Calculated properties

At the r²SCAN+rVV10 level, one Cl atom on free-standing monolayer h-BN with a divacancy (at the transition state for passing through) (remark: bonds of the sheet break open) shows a distance from the sheet's mid-plane of 0.00 Å, a Bader charge of Cl of -0.75 e, a magnetic moment in the PAW sphere of Cl of 0.00 μB, a shortest distance from the guest Cl to the sheet's B of 1.76 Å, a largest displacement of an atom of the sheet of 0.60 Å and a deformation energy of the sheet of 1.02 eV.